Computed values

Task: estimate the harmonic transition-state theory on optB88-vdW//rev-vdW-DF2 result for the reaction Ir(cod)(Cp)* + O* → Ir(cyclo[CCHCHCHCH])(cod)* + OH* on Ir(111) precovered with 7.4 O per nm² (1.61 nm² cell, cod: 1,5-cyclooctadiene) (remark: the same calculation in rev-vdW-DF2 missed its lab check on clean surfaces' barriers; a lower path, on which other bonds change too, may exist; may be too fast, as any rise to the separated fragments isn't counted).
Answer: log10 of the forward reaction rate per site in s⁻¹ at unit coverages and 200 °C 6.1, log10 of the forward reaction rate per site in s⁻¹ at unit coverages and 300 °C 7.3 and log10 of the forward reaction rate per site in s⁻¹ at unit coverages and 400 °C 8.2